Computed values

According to r2SCAN, low-density a-InGaZnO4 (5.53 g/cm³) with interstitial O (charge -2, as an oxide ion, with O bonded to Ga at 1.89 Å, Zn at 1.91 Å, In at 2.09 Å) (remark: a learned potential made the glass) has an ω_max of the defect (harmonic, host fixed) of 627 cm⁻¹ and a net Bader charge of that oxygen atom of -1.30 e.